Simulation summary

According to r2SCAN, the neutral Vac_Pt defect in intermetallic BaMg2Pt [Cmcm] (in the platinum-rich limit) has a formation energy of 2.7 eV. According to r2SCAN+U, the neutral Va_V defect in Y3VO6 (yttrium vanadium oxide) [Cmc2_1] (in the vanadium-rich limit) has a formation energy of 2.2 eV. At the r2SCAN+rVV10 level, the neutral Vac_Te defect in ordered Cd0.25Zn0.75Te [P-43m] (in the tellurium-rich limit) shows a formation energy of 3.0 eV. At the r2SCAN level, the neutral Vac_C defect in HfNb2C3 (hafnium niobium carbide) [P-3m1] (in the carbon-rich limit) shows a formation energy of 0.3 eV.